{"formula": "SiO2(101) (α-cristobalite, 4.9 single silanols/nm²)", "case": "reaction O-SiH2(NEt2)* + NH3 → O-SiH(NH2)(NEt2)* + H2 (co-reactant's ligand exchange; following O-H* + SiH2(NEt2)2 → O-SiH2(NEt2)* + HNEt2; the grafted Si is bonded to one O of the surface), simulation cell of area 1.63 nm²", "xc": "RPBE//r²SCAN+rVV10", "remark": "not checked against measurements", "binding energy of the reactant to the surface (negative if bound) [eV]": -0.35, "reaction energy from separated reactants to separated products [eV]": -0.47, "reaction energy ΔE_r before product desorption, referenced to the separated reactants [eV]": -0.46, "energy cost of releasing the product molecule from the surface into the gas phase [eV]": -0.01}